Calculated properties

Formula & Case & Method & Remark & Log10 of the forward rate constant in s⁻¹ (200 °C) & Log10 of the forward rate constant in s⁻¹ (300 °C) & Log10 of the forward rate constant in s⁻¹ (400 °C) & Log10 of the backward rate constant in s⁻¹ (300 °C, per site at unit coverages) \\
\hline
reaction N2H4* → 2 NH2* on Rh(111) precovered with 2.5 Me-amd per nm² & 1.57 nm² cell, Me-amd: N,N'-dimethylacetamidinate & harmonic transition-state theory on r²SCAN+rVV10//rev-vdW-DF2 & the same calculation in rev-vdW-DF2 missed its lab check on clean surfaces' barriers; the slab's lower magnetic state isn't used & 7.2 & 8.2 & 8.8 & -5.0 \\